Calculated properties

Task: estimate the r2SCAN+rVV10 result for the band of the Si-O stretch of OH bonded to Si (mixed with the motion of the slab's own bonds; the higher in wavenumber of 2 such; 2 modes per cell) at the reacting site after the step O-HfCl3* + H2O → O-HfCl2(OH)* + HCl (earlier: HfCl4 binds at O-H and loses Cl as HCl) on hydroxylated α-cristobalite SiO₂(101) (single silanols, 4.9 OH/nm²) (in-plane cell area of 1.6 nm²) (remark: such values missed their lab check in r2SCAN+rVV10; the product may have lower forms).
Answer: harmonic wavenumber of the band's lowest mode 981 cm-1 and harmonic wavenumber of the band's highest mode 1001 cm-1